Calculated properties

a free-standing (110) film of 6 cation layers cut from tetragonal (P42/nmc) ZrO2, indexed on a 3.6 × 3.6 × 5.2 Å cell, at +1.5% biaxial strain, bare, held to its symmetry by HSE06 on r2SCAN+rVV10 geometries (remark: not checked against measurements) => energy of the equally strained crystal that it was cut from relative to the bulk monoclinic (P21/c) phase without strain 118.3 meV per cation